DFT results

Calculations on (NH4)2In2B2P4O16(OH)2 [P-1, no. 2] with DFT (r2SCAN) yield an EFG tensor eigenvalue V_zz for N of -0.39 ×10²¹ V/m², an EFG asymmetry parameter η at the N site of 0.88, a magnitude of C_Q(N) of 0.195 MHz, a highest-frequency N NQR line of 0.189 MHz, an EFG tensor eigenvalue V_zz for In of 2.13 ×10²¹ V/m² and an EFG asymmetry parameter η at the In site of 0.58.